Q: What does r2SCAN meta-GGA give for Zn2SiO4 (Pbca)?
A: The rigidity modulus is 45 GPa and the E-modulus is 121 GPa.

Q: What does r²SCAN+rVV10 give for Sn3(SO4)2(SeO4)4 (#14)?
A: The rigidity modulus is 35 GPa and the E-modulus is 88 GPa.

Task: estimate the r²SCAN+rVV10 result for RaSmCdPSe2 (#62).
Answer: rigidity modulus 29 GPa and E-modulus 72 GPa

Task: estimate the r2SCAN meta-GGA result for YScCoRuGa2 (Pmc21).
Answer: calculated energy band gap 0.00 eV

Q: What does r2SCAN meta-GGA give for TiAg (#164)?
A: The bulk modulus K is 101 GPa.

Task: estimate the r2SCAN meta-GGA result for Na2Ho3Ir4Ge10 (P4/mbm).
Answer: enthalpy of formation -0.58 eV per atom

Task: estimate the r2SCAN meta-GGA result for Al3S4Cl (C2).
Answer: rigidity modulus 14 GPa and E-modulus 33 GPa

Q: What does r²SCAN+rVV10 give for the (310) surface of Ag4PbMg13In2Te20 (I-4) (remark: may be polar)?
A: The γ_surf is 0.45 J m⁻².

Q: What does the study of a defect (r²SCAN, against HSE06's band edges) give for interstitial H in CsAg5Se3 (P42/mnm)?
A: The defect formation energy at mid-gap under the most favorable growth conditions is 0.82 eV.

Q: What does r²SCAN+rVV10 give for Li2HgS2 (C2/m)?
A: The volume per atom is 19.6 Å³ per atom.

Task: estimate the HSE06 hybrid DFT result for Pb2HfO4 (#135).
Answer: calculated minimum direct band gap 3.34 eV

Task: estimate the HSE06 hybrid DFT result for InAsS4 (#82).
Answer: calculated minimum direct band gap 3.31 eV and calculated E_gap with SO coupling 2.93 eV